Calculated properties

Within revPBE, a (001) film of strontium monosulfide (≈12 Å thick, Sr → Ba substitution at the outermost Sr sites) is found to have an E_vac − E_CBM of 1.38 eV.
Within LDA (VWN), IrCaS2O (Cmcm) (remark: doubtful: it includes the strain energy of another functional's geometry) is found to have a mixing enthalpy with respect to Cmcm CaIrO3 and Cmcm CaIrS3 of 87.71 meV atom⁻¹.
ordered Mg0.5Zn0.5Cl2 (C2/m) was studied in PBE+D3(BJ), where its theoretical band-gap energy equals 4.39 eV.
Within PBEsol+D3, antifluorite dilithium oxide (remark: doubtful: it includes the strain energy of another functional's geometry) is found to have an E_f of -1.91 eV atom⁻¹. In experiments on it, the formation enthalpy is -142.4 kcal/mol (fluorite type, 298 K).
Within PBEsol, PbSi2Ge3(0 1 0) surface (Imm2) (thickness t = 18.4 Å) is found to have a WF of 4.67 eV.
Within LDA, SnRbCsI2Br4 (I-4m2) is found to have an E_f of -1.47 eV atom⁻¹.
Within PET-OMat-S (machine-learned potential), MgZn3Sn2Ge2N8 (P1) is found to have an atomic volume of 12.9 A^3/atom.
ordered Si1.5Ge0.5C(1 1 0) surface (C2221) (thickness t = 13.6 Å) was studied in PW91, where its E_vac − E_CBM equals 4.19 eV.